DFT results

amorphous Ga-Zn oxide (Ga:Zn = 1:2), random O atom, defect-free by r²SCAN with a full core hole (remark: such values missed their lab check; a learned potential made the glass) → 1σ(E$_{centroid}$) for O K-edge XAS over 56 sites 0.18 eV, mean O K-edge absorption centroid energy of the 12 O atoms bonded to 2 Ga and 1 Zn (window 528–548 eV, broadening 1 eV, energy scale calibrated to the measured peak of ZnO) 538.74 eV, mean O K-edge absorption centroid energy of the 5 O atoms bonded to 2 Ga and 2 Zn (window 528–548 eV, broadening 1 eV, energy scale calibrated to the measured peak of ZnO) 538.69 eV, mean O K-edge absorption centroid energy of the 11 O atoms bonded to 1 Ga and 2 Zn (window 528–548 eV, broadening 1 eV, energy scale calibrated to the measured peak of ZnO) 538.65 eV, mean O K-edge absorption centroid energy of the 18 O atoms bonded to 1 Ga and 3 Zn (window 528–548 eV, broadening 1 eV, energy scale calibrated to the measured peak of ZnO) 538.67 eV, spectral center of mass of the oxygen K-edge XAS within 528–548 eV, after 1 eV broadening and alignment to the measured ZnO peak, mean over the 6 oxygen sites 4-fold coordinated by zinc 538.62 eV